DFT-PBEsol gives a Ce(Ti) center in Ti3Sn (space group Pm-3m, #221) (substituted fraction x = 1/24) a density of states within about 0.4 eV of the Fermi level of 1.430 states/eV per atom.

DFT-r2SCAN gives the (10-10) surface of In2AlN3 (space group P-3m1) (10.9 Å film) a work function of 5.09 eV.

HSE06+D3 predicts that a Pt(i)⁰ center in HfTiPtS6 (space group P3m1, #156) (36-atom supercell) has a computed widest gap near the Fermi level of 0.594 eV and a computed gap between filled and empty levels of 0.594 eV.

DFT-HSE06 gives a Se(Sb) center (site 1 of 3) in ordered Ga0.8Al0.2Sb (space group I-4m2, #119) (substituted fraction x = 1/15) a computed widest gap near the Fermi level of 0.645 eV and a computed gap between filled and empty levels of 0.000 eV. In experiments on Ga0.8Al0.2Sb (alloy, F-43m), the band gap is 0.94 eV (300 K, cast ingot, p-type 8.6e17 to 2.8e18 cm-3, optical).